First-principles data

Within LDA, zinc-blende GaSb (biaxially strained by +1.2% in the (111) plane) is found to have a volume of 28.7 Å³ per atom.
C₄CoHgN₄SSe₃ (P1) (in the CdHgC₄N₄Se₃S lattice) was studied in PBEsol (remark: without LO-TO splitting), where its top optical phonon equals 2111 cm⁻¹.
Within HSE06, the Pd-Ag compound Pd₄Ag (C2/m) is found to have a density of states within about 0.4 eV of the Fermi level of 1.007 states/eV per atom.
MgZn4O5 (I-4) was studied in PBEsol (remark: doubtful), where its mean electronic relative permittivity equals 4.585 and its long-wavelength refractive index (mean over directions) equals 2.141.
Within optB88-vdW, ordered PtSi₀.₇₅Ge₀.₂₅ (Pm) is found to have a density of states within about 0.2 eV of the Fermi level of 0.254 states/eV per atom.
Within HSE06, Cd2MgSeTe2 (P3m1) is found to have a computed band gap of 1.38 eV.
Within HSE06, GaAl2PSb2 (Imm2) is found to have a computed smallest direct gap of 1.279 eV.
the La-Pt-Zn-Al compound LaPtZnAl₂ (I4mm) was studied in SevenNet-l3i5 (machine-learned potential), where its lowest optical phonon at the zone centre (negative if imaginary) equals 49.03 cm⁻¹.
Within MS-B86bl, BaAu2 (P6/mmm) (on the lattice of BaCu2) is found to have a density of states within about 0.2 eV of the Fermi level of 0.453 states/eV per atom and a mean Fermi velocity of 5.822 10⁵ m/s.
orthorhombic perovskite KNbO₃ (biaxially strained by +1.2% in the (001) plane) was studied in DD-RSH-CAM, where its computed band gap equals 4.40 eV.
the strontium selenide Sr₂Se₃ (I4₁md) (pressurized to 4 GPa) was studied in r2SCAN, where its lowest optical phonon at the zone centre (negative if imaginary) equals 29.27 cm⁻¹.
the gold palladium tin antimonide Au₂Pd₂SnSb (I4mm) was studied in LAK, where its density of states within about 0.2 eV of the Fermi level equals 0.432 states/eV per atom.
Within HISS, K2AuH5 (I4mm) is found to have a computed smallest direct gap of 2.919 eV.
Experiment gives HfS2 (P-3m1) a band gap of 1.96 eV (indirect). Within HSE06, HfS2 (C2/m) is found to have a computed band gap of 1.67 eV.
Within HSE06+D3(BJ), ZrPt3S8 (P-3m1) (on the lattice of Hf3ZrS8) is found to have a lowest optical phonon at the zone centre (negative if imaginary) of -89.99 cm⁻¹.
Within r2SCAN, ScSbCo2O6 (R3) (remark: not the ground state; without LO-TO splitting) is found to have a top optical phonon of 704 cm⁻¹.